{"compound": "Pd5NiP", "space_group": "#123", "method": "r2SCAN", "Ni-site Vzz [×10²¹ V/m²]": 3.16, "EFG asymmetry parameter η at the Ni site": 0.17, "abs(CQ) for Ni [MHz]": 12.4, "highest NQR transition frequency for Ni [MHz]": 6.21, "P-site Vzz [×10²¹ V/m²]": -0.87, "EFG asymmetry parameter η at the P site": 0.42}
{"compound": "a-O-Hf-Si-N (18.2 at.% Hf, 18.2 at.% Si and 18.2 at.% N, balance O)", "system": "Se_{O}, site-averaged", "method": "HSE06", "remark": "this method missed its lab check in oxides; a learned potential made the glass; often inside a band", "unrelaxed charge transition level from E_VBM, +1 → +2 in the +1 geometry [eV]": -0.40, "vertical trap depth below the conduction band edge for q = +1 → +2 [eV]": 4.75}
{"compound": "BeGeAsP", "space_group": "I212121", "method": "r2SCAN", "RMS atomic displacement (Be, a axis, 298 K) [angstrom]": 0.089, "RMS atomic displacement (Be, b axis, 298 K) [angstrom]": 0.088, "root-mean-square displacement of beryllium along the c axis at 298 K [angstrom]": 0.088, "RMS atomic displacement (Ge, a axis, 298 K) [angstrom]": 0.075, "RMS atomic displacement (Ge, b axis, 298 K) [angstrom]": 0.075, "root-mean-square displacement of germanium along the c axis at 298 K [angstrom]": 0.074}
{"compound": "ZrFePt2", "space_group": "P4/mmm", "method": "r2SCAN", "Pt-site Vzz [×10²¹ V/m²]": -4.99, "EFG asymmetry parameter η at the Pt site": 0.93}
{"compound": "Fm-3m Rb2Se(111) on Pnnm FeSe2(001)", "method": "r2SCAN+rVV10 with HSE06 band edges", "band offset VBM(Rb2Se) − VBM(FeSe2) [eV]": -0.51, "band offset CBM(Rb2Se) − CBM(FeSe2) [eV]": 0.57}
{"compound": "AuLiS", "space_group": "#70", "method": "r2SCAN", "hole polaron effective mass [m_0]": 0.87}
{"compound": "film of orthorhombic Bi2GeO5(100) on orthorhombic La3TaO7(100)", "method": "r2SCAN+rVV10", "interface dipole potential step ΔV [eV]": 2.52}
{"compound": "AuZnCsS2", "space_group": "#67", "system": "Au-197 Mossbauer data", "method": "r2SCAN+rVV10", "quadrupole splitting (QS) at the Au site [mm/s]": -5.59, "Au-site Vzz [×10²¹ V/m²]": -49.9, "EFG asymmetry parameter η at the Au site": 0.59}
{"compound": "CuAlTeSe", "space_group": "Cc", "method": "GW (G0W0@r2SCAN)", "computed Eg^dir [eV]": 2.33, "computed fundamental gap including spin–orbit effects [eV]": 2.27, "computed Eg^dir (with SOC) [eV]": 2.27}
{"compound": "monolayer HfSe2/Ir(110) interface", "method": "r2SCAN+rVV10", "remark": "the sheet didn't stay whole", "vacuum level shift on adding the 2D layer [eV]": -0.045}
{"compound": "BiF5", "space_group": "I4/m", "system": "Hf on Bi's site, in equilibrium with the phases into which the crystal would decompose", "method": "r2SCAN+rVV10 with HSE06 band edges", "formation energy (charge 0, Fermi level at VBM) [eV]": 2.10, "formation energy (charge -1, Fermi level at VBM) [eV]": 4.83}
{"compound": "PtCoNb2", "space_group": "#123", "method": "r2SCAN+SOC", "magnetic anisotropy constant K [MJ/m³]": -1.46, "magnetocrystalline anisotropy energy [meV per magnetic atom]": -0.56}
{"compound": "Tc2O3F2", "space_group": "#2", "method": "r2SCAN", "remark": "The state that began with all its spins parallel has moments of quite other sizes, and lies 126 meV per spin above this order in r2SCAN, which is far less than in the model. So its spins don't follow the model, and none of these values can be relied on", "mean-field critical temperature [K]": 953, "magnon bandwidth [meV]": 228, "maximum spin-wave velocity [km s⁻¹]": 41}
{"compound": "Ca2Mg(PO4)2·2H2O", "space_group": "P-1", "system": "Ca on Mg's site, in the growth that favours it most", "method": "r2SCAN with HSE06 band edges", "formation energy (charge 0, Fermi level at VBM) [eV]": 0.75}
{"compound": "NbCrMnO6", "space_group": "#102", "method": "r2SCAN+SOC", "orbital moment of Mn for c-axis magnetisation [μB]": -0.014, "orbital contribution to the Mn magnetic moment with spins oriented along the a axis [μB]": -0.015}
{"compound": "PtFe4Ti5", "space_group": "#123", "method": "r2SCAN", "Pt-site Vzz [×10²¹ V/m²]": -14.0, "EFG asymmetry parameter η at the Pt site": 0.00}
{"compound": "AuK2PO4", "space_group": "#11", "system": "temp. 300 K", "method": "r2SCAN", "lattice heat conductivity [W/m-K]": 1.2, "isotope-pure lattice thermal conductivity (LTC) [W/m-K]": 1.2, "polycrystalline lattice thermal conductivity (100 nm grain size) [W/m-K]": 0.96, "phonon thermal diffusivity [mm²/s]": 0.64, "specific-heat-weighted anharmonic phonon linewidth in percent of frequency": 4.5}
{"compound": "P2Te4O13", "space_group": "#14", "method": "r2SCAN+rVV10 and r2SCAN", "conduction-band Fröhlich electron–phonon coupling constant": 6.83, "αh": 4.62, "h⁺ polaron binding energy [meV]": 292}
{"compound": "AuNiCuO4", "space_group": "#74", "system": "Au-197 Mossbauer data", "method": "r2SCAN", "quadrupole splitting (QS) at the Au site [mm/s]": 0.71, "Au-site Vzz [×10²¹ V/m²]": 5.82, "EFG asymmetry parameter η at the Au site": 0.96}
{"compound": "Au5Pd5Ni2", "space_group": "#12", "method": "r2SCAN", "Ni-site Vzz [×10²¹ V/m²]": -3.87, "EFG asymmetry parameter η at the Ni site": 0.18, "abs(CQ) for Ni [MHz]": 15.1, "highest NQR transition frequency for Ni [MHz]": 7.62}
{"compound": "LiMn2F7", "space_group": "C2/c", "method": "r2SCAN+U", "computed Eg^dir [eV]": 1.69}
{"compound": "AuRh5Ti2", "space_group": "#55", "system": "Au-197 Mossbauer data", "method": "r2SCAN", "quadrupole splitting (QS) at the Au site [mm/s]": -0.71, "Au-site Vzz [×10²¹ V/m²]": -6.63, "EFG asymmetry parameter η at the Au site": 0.26}
{"compound": "lutetium orthoniobate", "space_group": "#12", "system": "temp. 600 K", "method": "r2SCAN", "50% thermal conductivity accumulation frequency at 100 nm grain size [cm-1]": 92, "90% thermal conductivity accumulation frequency at 100 nm grain size [cm-1]": 577}
{"compound": "Pu2N2F7", "space_group": "#65", "method": "r2SCAN+rVV10", "avg. Bader charge (Pu) [e]": 2.57, "avg. Bader charge (N) [e]": 0.00, "avg. Bader charge (F) [e]": -0.74}
{"compound": "Ag2BeSnTe4", "space_group": "I-42m", "method": "HSE06+SOC", "effective mass of holes [m_0]": 0.19, "hole effective mass along the lightest direction [m_0]": 0.14, "hole effective mass along the heaviest direction [m_0]": 0.49, "effective hole mass for density of states calculations [m_0]": 0.15, "effective valence band density of states (300 K) [cm⁻³]": 1.4e+18}
{"compound": "SrBiRuO6", "space_group": "P-31c", "method": "r2SCAN+SOC", "mL(Ru) with the spin axis along [0.06 0 1] [μB]": -0.019, "mL(O) with the spin axis along [0.06 0 1] [μB]": 0.002, "Ru orbital moment for magnetization along [120] [μB]": -0.015, "O orbital moment for magnetization along [120] [μB]": 0.002}
{"compound": "AuNa3Cl6", "space_group": "#14", "method": "r2SCAN+rVV10", "Au-site Vzz [×10²¹ V/m²]": 3.77, "EFG asymmetry parameter η at the Au site": 0.80, "abs(CQ) for Au [MHz]": 49.8, "highest NQR transition frequency for Au [MHz]": 27.4}
{"compound": "Cu3YPb2Ba2O8", "space_group": "#17", "method": "r2SCAN", "lowest magnon propagation speed [km s⁻¹]": 1.1}
{"compound": "Zn6AuIr5", "space_group": "#71", "method": "r2SCAN", "Au-site Vzz [×10²¹ V/m²]": -4.78, "EFG asymmetry parameter η at the Au site": 0.87, "abs(CQ) for Au [MHz]": 63.2, "highest NQR transition frequency for Au [MHz]": 35.4}
{"compound": "Sc4IrAu2", "space_group": "R-3m", "method": "r2SCAN", "abs(CQ) for Au [MHz]": 18.3, "highest NQR transition frequency for Au [MHz]": 9.17}
{"compound": "Mn2BaCs3F9", "space_group": "#164", "method": "r2SCAN+SOC", "orbital moment of Mn for c-axis magnetisation [μB]": 0.002, "orbital contribution to the Mn magnetic moment with spins oriented along the a axis [μB]": 0.002}
{"compound": "AgBaTeF", "space_group": "#129", "method": "r2SCAN+SOC", "undoped Seebeck coefficient at 900 K [μV K⁻¹]": -368}